Crystal & Symmetry & Case & Method & Remark & Result \\
\hline
MoO(NH$_3$)Cl$_2$* dissociation to MoOCl$_2$* + NH$_3$* on β-Mo$_2$N(001) (Mo/N termination) & - & - & harmonic transition-state theory on r2SCAN+rVV10//rev-vdW-DF2 & the same calculation in rev-vdW-DF2 missed its lab check on barriers & decadic logarithm of the forward rate coefficient in s⁻¹ at 200 °C 5.8; decadic logarithm of the forward rate coefficient in s⁻¹ at 300 °C 6.9; decadic logarithm of the forward rate coefficient in s⁻¹ at 400 °C 7.6 \\
the gas-phase dissociation tBuNHNH2⁺ → CH3C(CH2)(CH3)NHNH2 + H⁺ & - & parent molecule: tert-butylhydrazine & ωB97M-V//ωB97X-D3(BJ) & not checked against measurements & energy of dissociation at 0 K 10.57 eV \\
amorphous InGaZnO4 & - & O atom (bonded to 2 In and 2 Zn; 2.93 Å from the defect) at interstitial H (charge -1; as a hydroxyl; nearest metals Zn at 2.4 Å, Zn at 2.4 Å, Zn at 2.4 Å, Zn at 2.9 Å and Zn at 3.0 Å) & DFT-r2SCAN & not checked against measurements; a learned potential made the glass; metals trap two of the electrons, and in HSE06 such forms are almost never as stable as charge +1; includes a lasting rearrangement of the glass; without the cell's charged background, about 0.2 eV higher per unit of positive charge; with the core hole its sign may differ & initial-state O 1s binding energy relative to the average for oxygen in the defect-free film -0.09 eV; initial-state O 1s core-level binding energy shift relative to the same atom in the defect-free structure 0.00 eV \\
gaseous GeBr3I⁺ & - & doublet, cation of: tribromoiodogermane & ωB97X-D3(BJ) & - & ZPE 0.104 eV; smallest harmonic wavenumber 59 1/cm; highest normal-mode frequency (harmonic) 401 1/cm \\
oxygen vacancy in amorphous In–Zn–O (In:Zn = 5:1) & - & mean over samples, Fermi level at the conduction band minimum, against ½O2 & HSE06 (relaxed in HSE06) & a learned potential made the glass; not checked against measurements & sum of the lowest formation energy and the long-range migration barrier, charge +2 2.28 eV \\
gaseous W(NtBu)2(OiPr)2 & - & - & PBE0-D3(BJ) & - & dipole moment 0.96 D; E$_{HOMO}$ -6.36 eV; theoretical E$_{gap}$ (HOMO-LUMO) 6.08 eV; zero-point vibrational energy (ZPVE) 1180.4 kJ mol⁻¹; S°_298 722 J/(mol K); ω of the strongest IR band (harmonic) 1022 1/cm \\
gaseous Rh(PF3) & - & name: (trifluorophosphine)rhodium & B2GP-PLYP-D3(BJ)//ωB97X-D3(BJ) & not checked against measurements & vertical ionization energy 8.30 eV; IE_ad 7.94 eV; vertical electron affinity 1.47 eV; adiabatic electron affinity EA_ad 1.70 eV; anion vertical electron detachment energy (VEDE) 2.02 eV \\
reaction 2 Al(CH3CH(CH2)CH3)3(g) + 1/2 [RhCl(CO)2]2(g) → RhAl(s) + Al(CH3CH(CH2)CH3)2Cl(g) + 4 CH3C(CH2)CH3(g) + 2 CO(g) + 2 H2(g) & - & - & RPBE//rev-vdW-DF2 & this method missed its lab check, putting depositions too far uphill & reaction energy (electronic) 0.19 eV; ΔG at 200 °C with each gas at 1 bar -5.03 eV; ΔG at 300 °C with each gas at 1 bar -5.97 eV; ΔG at 400 °C with each gas at 1 bar -6.91 eV \\
Zr$_4$Al$_3$ & P6/mmm, No. 191 & zirconium–aluminum divacancy & DFT-r2SCAN & not checked against measurements; uses lower magnetic states in which it wasn't relaxed & pressure derivative of the migration enthalpy, ∂H$_m$/∂p, for jumps within the basal plane -0.5 Å³; Vineyard prefactor of the jump rate, basal-plane hop 30 THz; magnitude of the imaginary frequency at the saddle point for basal-plane migration 2.6 THz \\
Si–N bond rupture upon HF attack on the silicon nitride model compound SiH(OH)$_2$-NHSiH$_3$ in aqueous media & - & 3 further explicit waters, etchant at 1 mol/L, associative path & ωB97M-V/C-PCM//B3LYP-D4 & this method missed its lab check & free energy of the pre-reaction complex with respect to the isolated reactants at 25 °C 26.2 kJ mol⁻¹; G(TS1) − G(separated reactants) for Si–F formation at 25 °C 53.8 kJ mol⁻¹; Gibbs free energy change for forming the intermediate adduct from the separated reactants at 25 °C -14.5 kJ mol⁻¹; Gibbs energy at 25 °C of the second transition state, where the silicon–nitrogen bond breaks, referenced to infinitely separated reactants -7.1 kJ mol⁻¹; product-complex free energy at 25 °C, referenced to the free reactants -39.6 kJ mol⁻¹ \\
amorphous 1:1:4 indium-gallium-zinc oxide & - & In atom (neighbours O at 2.02, 2.05 and 2.07 Å; nearest metal Zn at 3.10 Å; 1.91 Å from the defect) with the most spin in its sphere at an O vacancy (charge +1; the missing O was bonded to 1 In and 2 Zn; nearest metals Zn at 1.8 Å, In at 1.9 Å, Zn at 1.9 Å, Zn at 2.9 Å and In at 3.0 Å) & LAK on r2SCAN geometries & a learned potential made the glass; this form is never the stable one in HSE06 & atomic s spin population ρ$_s$ in the PAW sphere 0.040 electrons; p-orbital spin population in the atom's PAW sphere 0.065 electrons; d-projected spin population within the atomic PAW sphere 0.008 electrons \\
amorphous In-Ga-Zn oxide (In:Ga:Zn = 5:1:6) & - & O atom (bonded to 2 In and 2 Zn; 2.77 Å from the defect) at an O vacancy holding one H (charge -1; as H on metal; the missing O was bonded to 2 In and 2 Zn; nearest metals Zn at 1.9 Å, In at 2.1 Å, In at 2.1 Å, Zn at 2.5 Å and In at 3.2 Å) & DFT-r2SCAN & such values missed their lab check; a learned potential made the glass; it may ionize in a larger cell; metals trap two of the electrons, and in HSE06 such forms are almost never as stable as charge +1 & nuclear quadrupole coupling constant C_Q of ¹⁷O 1.88 MHz; asymmetry parameter of the nuclear quadrupole interaction 0.62 \\